DFT results

S4Ta6Tl (space group Pmc2_1) | r²SCAN | cell volume per atom: 21.2 Å³/atom
pyrochlore O7Pb2Rh2 | r²SCAN | cell volume per atom: 11.9 Å³/atom
cubic CsSrBr3 (space group Pm-3m) | r²SCAN+rVV10 | cell volume per atom: 41.4 Å³/atom
TlLaO2 (space group R-3m) | r²SCAN+rVV10 | cell volume per atom: 19.0 Å³/atom
GaInO2 (space group R32) | r²SCAN | cell volume per atom: 14.8 Å³/atom
AlGe3Ni5 (space group P6_3/mcm) | r²SCAN | cell volume per atom: 12.1 Å³/atom
BaMg4Te5 (space group P2_13) | r²SCAN+rVV10 | cell volume per atom: 34.8 Å³/atom
CeCo15CuS32Zn7 (space group Cm), spin-paired calculation | r²SCAN | cell volume per atom: 16.1 Å³/atom
Al2BaGeZr12 (space group Cmcm) | r²SCAN | cell volume per atom: 23.3 Å³/atom
Ga10Rb3Sb7 (space group I4_1md) | r²SCAN+rVV10 | cell volume per atom: 28.0 Å³/atom
AgHf6Hg (space group Pm-3) | r²SCAN+rVV10 | cell volume per atom: 20.5 Å³/atom
half-Heusler CoSnTa | PBEsol | cell volume per atom: 17.0 Å³/atom